DFT results

Formula	System	Theory	Remark	min E_seg vs. substitutional solute in bulk Cu (E_seg < 0: segregation favored) [eV]
cobalt segregated at the Cu(001)∥TiN(001) coincidence interface	Γ = 1/0.83 atoms/nm², 13:9 interface supercell, twisted by 33.7°, TiN lattice strained 1.5% and 1.5%	RPBE	not checked against measurements; an idealized interface, with no sites tried inside the TiN	-0.51